Calculated properties

1. gaseous Mo(CO)5(N2), name: pentacarbonyl(dinitrogen)molybdenum: ωB97M-V//ωB97X-D3(BJ) C 2p contribution to the orbital occupied by the extra electron in the fragmented anion 46 %, Mo 4d contribution to the orbital occupied by the extra electron in the fragmented anion 21 %, O 2p contribution to the orbital occupied by the extra electron in the fragmented anion 18 %, Mo 5s contribution to the orbital occupied by the extra electron in the fragmented anion 5 %, fraction of the fragmented anion's excess-electron orbital lying outside the occupied free-atom shells 6 %, r_rms of the excess-electron orbital (fragmented anion) 2.2 angstrom
2. gaseous Ru(CO)4(NH3), name: amminetetracarbonylruthenium: ωB97M-V//ωB97X-D3(BJ) C 2p contribution to the orbital occupied by the extra electron in the fragmented anion 42 %, Ru 4d contribution to the orbital occupied by the extra electron in the fragmented anion 19 %, O 2p contribution to the orbital occupied by the extra electron in the fragmented anion 19 %, C 2s contribution to the orbital occupied by the extra electron in the fragmented anion 8 %, fraction of the fragmented anion's excess-electron orbital lying outside the occupied free-atom shells 8 %, r_rms of the excess-electron orbital (fragmented anion) 2.1 angstrom